crystal & space group & system & method & remark & result \\
\hline
N in-diffusion at the Mo/Si-terminated tetragonal MoSi₂(110) surface & - & the most weakly bound atom of an adsorbed layer of 9.3 N atoms/nm² (5 per cell), with the others left on the surface, from its most stable site up to 2.15 Å deep to that 2.15 to 4.3 Å deep & BEEF-vdW + harmonic transition-state theory on rescaled rev-vdW-DF2 geometries and vibrations & not checked against measurements; the layer reconstructs the surface, and other reconstructions may be lower; a whole plane shifted sideways, so it may depend on the slab's size & log10 k (k in s⁻¹) at 200 °C -25.0; log10 k (k in s⁻¹) at 300 °C -18.4; log10 k (k in s⁻¹) at 400 °C -13.7 \\
bilayer of GaSe-type Ga2SSe (S-Ga-Ga-Se from the bottom) on GaSe in AbbA AbbA stacking & - & sites lettered from the bottom, anions in capitals, strained to a common lattice & optB86b-vdW & not checked against measurements; sensitive to the choice of valence shells & stacking energy relative to AbbA BccB 71.71 meV per unit cell; interlayer spacing d (between the facing atomic planes) 3.796 Å \\
LaCl₃(101̄0) surface & - & reaction La(SMe2)* + 3 Cl* → La vacancy + LaCl3(SMe2)(g) at a top La atom (originally bonded to 8 Cl), 1.96 nm² cell & RPBE//r2SCAN+rVV10 & not checked against measurements & E_des of the etch product 1.76 eV \\
the reaction AlClI2* → AlI2* + Cl* on Al-terminated Ni2Al3(10-11) & - & - & r2SCAN+rVV10//rev-vdW-DF2 & this method puts whole depositions too far uphill & reaction energy with each species adsorbed separately 0.16 eV \\
amorphous In-Zn oxide (In:Zn = 1:3) & - & O atom (neighbours Zn at 1.95 Å (which has 3 O), Zn at 1.98 Å (4 O), Zn at 2.10 Å (3 O), In at 2.22 Å (6 O), Zn at 2.41 Å (4 O); 2.23 Å from the defect) at an O vacancy with one H 3.7 Å away (charge -1; as H on metal; the missing O was bonded to 4 Zn; the metals nearest to the vacant site are Zn at 1.3 Å, Zn at 1.7 Å, Zn at 1.7 Å, Zn at 2.8 Å and In at 3.3 Å) & LAK ΔSCF on r2SCAN geometries & not checked against measurements; a learned potential made the glass; it may ionize in a larger cell; metals trap two of the electrons, and in HSE06 such forms are almost never as stable as charge +1; includes a lasting rearrangement of the glass; without the cell's charged background, about 0.2 eV higher per unit of positive charge & oxygen 1s core-level binding energy minus its mean value in the film without defects -0.64 eV \\
V_N–Cl complex near the Al₂O₃/Al₀.₂₅Ga₀.₇₅N(0001) interface & - & 1.5 Å into the Al0.25Ga0.75N from interface 1, the Ga face, (0001), of Al0.25Ga0.75N against Al2O3 & TASK & one site in one model; shallow levels aren't counted & stable charge state q at EF = EV (Al₀.₂₅Ga₀.₇₅N) 2 e; stable defect charge state at EF = EC of Al₀.₂₅Ga₀.₇₅N 0.00 e \\
amorphous In-Zn mixed oxide with a molar In-to-Zn ratio of 2:1 & - & H on metal at interstitial H (charge -1) & HSE06 on r2SCAN geometries & such values missed their lab check, which had only other elements; a learned potential made the glass; some sites may ionize in a larger cell; some sites aren't minima in HSE06; some sites include a lasting rearrangement of the glass; most sites probably have a lower form & mean ²H abs(C_Q), 4 sites bonded to 2 Zn 0.059 MHz \\
hydroxylated C-type (bixbyite) In₂O₃(111) with 3.4 bridging OH per nm² & - & reaction O-H* + SiH2Cl2 → O-SiH2Cl* + HCl (first ligand exchange), 1.78 nm² cell & rev-vdW-DF2//r2SCAN+rVV10 & not checked against measurements; other bonds change too & energy of reaction ΔEr (reactants and products both separated) -0.47 eV \\
HCl-adsorbed GaAs(110) (surface density 6.7 HCl nm⁻², no preadsorbed species) & - & 1.35 nm² cell & r2SCAN+rVV10 & a rebuilt layer, which a real surface needn't reach; from a provisional projection & average ICOHP of the intact Ga–As back bonds before surface modification (lifted surface Ga bonded to 1 added Cl) -5.55 eV; mean ICOHP of unbroken Ga–As backbonds after surface modification (lifted surface Ga bound to 1 added Cl) -4.79 eV \\
alpha-Al2O3 & R-3c & Hf on Al's site next to a vacancy of O, charge 0, spin 1/2, about C1 symmetry & PBEsol on HSE06 geometries & - & total aluminum spin population 0.25 electrons; total hafnium spin population 0.49 electrons; total oxygen spin population 0.25 electrons \\
cubic hafnium nitride & #225 & Nb solute, rich limits set by the pure elements or spontaneous vacancies, ignoring other compounds & RPBE on r2SCAN geometries & the same calculation in r2SCAN missed its lab check & Q (V_Hf mechanism, equilibrium, Hf-rich, from the most stable site) 5.02 eV; equilibrium activation energy for diffusion by the Hf vacancy mechanism, relative to its most stable site (N-rich limit) 4.26 eV \\
the reaction Ir(acac)3* → Ir(CH3C(O)CC(CH3)O)(acac)2* + H* on Ir(211) precovered with 5.5 H per nm² & - & 1.82 nm² cell, acac: acetylacetonate & harmonic transition-state theory on RPBE//rev-vdW-DF2 & any barrier to entering the layer is left out; may be too fast, as any rise to the separated fragments isn't counted & log10(reaction probability per collision from the gas) at 300 °C, site blocking by the layer ignored -25.4 \\
C replacing O near the interface of an amorphous HfO₂ layer on amorphous In₃GaZn₂O₈ & - & 0.5 Å into the amorphous In3GaZn2O8 from interface 1 & TASK & one site in one model; one charge is only metastable; the glass itself may hold the carrier; includes a wider rearrangement of the stack; the same calculation in HSE06 missed its lab check & thermodynamic transition level ε(+2/+1) relative to the valence band maximum of amorphous In₃GaZn₂O₈ 2.57 eV \\
monoclinic hafnium oxide & - & Mg(Hf)-Mg(Hf) pair, charge -2, atom: Mg with 6 O at 2.05 to 2.32 Å, part of the defect & r2SCAN ΔSCF & such values missed their lab check, which had only other elements; the frozen core may make Mg's shifts 10 to 20% too large & Mg 2p core-level shift with respect to Mg_Hf in the -2 charge state 0.14 eV; initial-state contribution to the Mg 2p core-level shift relative to substitutional Mg on the Hf site in charge state -2 0.16 eV; final-state screening term in ΔEB(Mg 2p) relative to Mg_Hf(q = -2) -0.02 eV \\
isolated slab with 6 metal-atom layers built from bulk ferroelectric Pca21 ZrO₂ in the (100) orientation & - & polar axis c, 1×2 cell, bare, doped with 1 Ta for Zr and 1 N for O per 51 Å² cell, dopants in the second cation layer & r2SCAN+rVV10 & not checked against measurements; the doped film is only metastable & d_min(Ta–N) 1.95 Å; mean change in the vectors of bonds distant from the dopant sites 0.01 Å \\
monoclinic gallium oxide & - & F(O)-Fe(Ga) pair, in its lowest form at each charge & HSE06 & the supercell may bias an open shell's anisotropy; not checked against measurements & variation in defect formation energy with Fermi level at the top of the valence band, charge state +1, isotropic volume change of -1.5% 54 meV; variation in defect formation energy with Fermi level at the top of the valence band, charge state +1, isotropic volume change of +1.5% -56 meV; change in defect formation energy at -2% biaxial strain in the (001) plane for charge state +1, with the Fermi level at the VBM 83 meV; change in defect formation energy at +2% biaxial strain in the (001) plane for charge state +1, with the Fermi level at the VBM -1 meV; ΔEf (q = +1, EF = E_VBM) at -1% strain under uniaxial stress along [100] -6 meV; ΔEf (q = +1, EF = E_VBM) at +1% strain under uniaxial stress along [100] 7 meV \\
Sc substituting for one N atom in the outermost layer of the TiN(100) surface & - & Sc relaxes off the site & rev-vdW-DF2 & this method missed its lab check on pure metals; magnetic, but relaxed without spin; metastable, as the impurity lies lower away from the site & Sc-for-N substitution energy vs. solid Sc (Sc source) and NH₃(g) less 3/2 H₂ (N sink) 4.03 eV; ΔE_seg (this site minus the equivalent site at 4.3 Å depth) -5.80 eV \\
amorphous In-Ga-Zn oxide (In:Ga:Zn = 1:2:1) & - & Zn atom (neighbours O at 1.93, 1.93, 2.07, 2.09 and 2.26 Å; nearest metal Ga at 2.93 Å; 2.7 Å from the defect) at interstitial H (charge +1; as a hydroxyl; nearest metals In at 2.6 Å, Zn at 2.7 Å, In at 2.8 Å, Zn at 2.9 Å and In at 3.0 Å) & HSE06 on r2SCAN geometries & such values missed their lab check; a learned potential made the glass & QCC C_Q for Zn-67 -24.1 MHz; ηQ 0.79 \\
the reaction Ni(iPr-amd)2(g) + 4 SiH3Cl(g) → NiSi2(s) + 2 CH3CH(CH3)NCHCH3(g) + 2 SiCl2(g) + 2 CH3CN(g) + C2H2(g) + 8 H2(g) & - & iPr-amd: N,N'-diisopropylacetamidinate & r2SCAN+rVV10//rev-vdW-DF2 & this method missed its lab check, putting depositions too far uphill & reaction energy (electronic) 7.89 eV; reaction Gibbs energy at 200 °C with all gaseous species at partial pressures of 1 bar -0.02 eV; reaction Gibbs energy at 300 °C with all gaseous species at partial pressures of 1 bar -1.43 eV; reaction Gibbs energy at 400 °C with all gaseous species at partial pressures of 1 bar -2.85 eV \\
decomposition of RhCl(CO)₂* to RhCl(CO)* + CO* on Cl-covered Al/Rh-terminated RhAl(110) at 5.9 Cl/nm² & - & 1.01 nm² cell & r2SCAN+rVV10//rev-vdW-DF2 & the same calculation in rev-vdW-DF2 missed its lab check on clean surfaces' barriers; an adsorbed state may be short-lived & activation energy from the adsorbed reactant 0.65 eV \\
reaction Rh(MeCp)(chd)* → Rh(MeCp)* + chd* on Rh(111) precovered with 10.2 H per nm² & - & 1.57 nm² cell, chd: 1,3-cyclohexadiene & RPBE//rev-vdW-DF2 & the saddle is mainly another motion than the bond's breaking; the reactant is unbound in this method, so this means little & activation energy from the adsorbed reactant 1.54 eV \\
amorphous multicomponent oxide with In, Ga and Zn cations in a mole ratio of 2:3:1 & - & O atom (bonded to 1 In and 2 Ga; 2.86 Å from the defect) at interstitial H (charge -1; as H on metal; nearest metals Ga at 1.9 Å, In at 1.9 Å, Ga at 3.0 Å, Ga at 3.2 Å and Ga at 3.3 Å) & HSE06 on r2SCAN geometries & such values missed their lab check; a learned potential made the glass; usually not the lowest form at this charge & C_Q (e²qQ/h) of ¹⁷O 5.19 MHz \\
diamond-cubic germanium & - & V(Ge)-V(Ge) pair, in its lowest form at each charge & DD-r2SCAN & the spin is unsure & relaxation volume at charge -3, Fermi level at the top of the valence band -27.1 Å^3; relaxation volume ΔV_rel of the -3 charge state, Fermi energy at the conduction band edge -50.4 Å^3; lower bound over defect orientations of the formation energy change per unit tensile biaxial strain in the (001) plane, charge -3, Fermi level at VBM 145 meV/%; maximum dE_f/dε over defect orientations for biaxial tensile strain in the (001) plane, q = -3, EF at the VBM 199 meV/%; strain derivative of the defect formation energy for uniaxial stress along [110] (tensile strain positive), charge state -3, EF at the VBM, minimum over defect orientations 54 meV/%; formation energy change per unit tensile strain under [110] uniaxial stress, highest value over orientations, q = -3, EF at the valence band maximum 141 meV/% \\
O vacancy with added N near the amorphous ZrO₂/amorphous SiO₂ interface & - & 1.2 Å into the amorphous ZrO2 from interface 1 & HSE06 & one site in one model; the defect moves or rebonds away from this site; a lower structure may be missing; not checked against measurements & binding energy with respect to atomic N (positive = exothermic binding) at EF = EV + Eg/2 of amorphous ZrO₂ 2.47 eV \\
reaction AlCpCl* → AlCl* + (Cp)* on Al/Ir-terminated IrAl(110) & - & - & harmonic transition-state theory on optB88-vdW//rev-vdW-DF2 & the same calculation in rev-vdW-DF2 missed its lab check on barriers; an adsorbate's ring lies on the surface, and has nearly left its metal & log₁₀ of the forward rate constant kf (s⁻¹) at 200 °C 9.4; log₁₀ of the forward rate constant kf (s⁻¹) at 300 °C 10.2; log₁₀ of the forward rate constant kf (s⁻¹) at 400 °C 10.7 \\
cubic copper & #225 & substitutional Mn-Si pair (both on Cu sites), 108-site supercell, 4.40 Å apart, on lattice sites 4.37 Å apart, sharing 2 host neighbours & RPBE on rescaled r2SCAN geometries & the same calculation in r2SCAN missed its lab check on indium's pairs in Cu and Ag & binding energy (positive for attraction) 0.013 eV \\
O interstitial near where Al₂SiO₅ meets the (0001) face of GaN & - & 0.4 Å into the amorphous Al2SiO5 from interface 2, the N face, (000-1), of GaN against Al2SiO5, bonded to 1 H + 1 N at charge 0, bonded to 2 Al at charge -2, Fermi level at the VBM of GaN, against O2 molecules & HSE06 & one site in one model; includes a wider rearrangement of the stack; not checked against measurements & defect formation energy in charge state -2 1.64 eV \\
w-aluminum nitride & - & Ga(Al)-Zn(Al) pair, charge 0, spin 1/2, about Cs symmetry, nucleus: N with 2 Al at 1.85 Å, 1 Ga at 1.95 Å and 1 Zn at 1.96 Å, 3.23 Å from the atom with the most spin & r2SCAN on HSE06 geometries & in a test radical the isotropic part was over 25% off the all-electron value & isotropic hyperfine parameter A_iso of ¹⁴N 5.49 MHz; axial part b of the ¹⁴N hyperfine interaction (A∥ = a_iso + 2b) 4.42 MHz \\
amorphous In-Ga mixed oxide with a molar In-to-Ga ratio of 3:1 & - & In atom (bonded to 5 O; 3.80 Å from the defect) at an O vacancy holding one H (charge +1; as H on metal; the missing O was bonded to 4 In; nearest metals In at 2.2 Å, In at 2.3 Å, In at 2.3 Å, In at 2.4 Å and In at 3.6 Å) & r2SCAN & such values missed their lab check, which had only other elements; a learned potential made the glass & C_Q (e²qQ/h) of ¹¹⁵In -283 MHz; ηQ 0.41 \\
the gas-phase protolysis Ni(CH2CHCH2)Cp + CH3SH → Ni(CH2CHCH2)(CH3S) + CpH & - & - & transition-state theory with Eckart tunneling on r2SCAN-D4//ωB97X-D3(BJ) & the same calculation in ωB97M-V missed its lab check on rates; part of the path wasn't followed, so the barrier may be higher & log10 k at 100 °C (high-pressure limit, k in cm³ molecule⁻¹ s⁻¹) -21.1; log10 k at 200 °C (high-pressure limit, k in cm³ molecule⁻¹ s⁻¹) -19.3; log10 k at 300 °C (high-pressure limit, k in cm³ molecule⁻¹ s⁻¹) -18.4; log10 k at 400 °C (high-pressure limit, k in cm³ molecule⁻¹ s⁻¹) -17.8 \\
ordered Hf₀.₅Zr₀.₅O₂ & #7 & La(Zr)-N(O) pair, polar orthorhombic phase, Hf and Zr in alternate (001) planes, charge +2, on the O site with 2 Hf at 2.04 to 2.13 Å and 1 Zr at 2.17 Å & r2SCAN & - & Q_O (Bader, single atom at r = 2.2 Å from the defect centre) -0.89 e; Q_O (Bader, single atom at r = 2.4 Å from the defect centre) -1.33 e; q_Bader(Hf) for one atom 2.5 Å from the defect center (lower of 2 distinct values at this distance) 2.53 e; partial charge q from Bader analysis of one Hf atom 2.5 Å away from the defect center, the higher in signed value of 2 types there 2.61 e; Q_O (Bader, single atom at r = 2.5 Å from the defect centre) -1.35 e; Q_O (Bader, single atom at r = 2.7 Å from the defect centre) -1.30 e \\
alpha-quartz germanium dioxide & - & Si(Ge)-Si(Ge) pair, charge 0, C1 symmetry, local vibrational mode: the 14th highest of 16, in a phonon gap & r2SCAN & - & fraction of the mode's kinetic energy on one O atom 1.63 Å from the defect Si (4th largest among 4 such O atoms) 0.05; fraction of the mode's kinetic energy on the other of the two defect Si atoms 0.05; fractional contribution to the mode's kinetic energy from the 3rd largest contributor of 3 oxygen atoms 1.62 Å from the defect's silicon 0.02 \\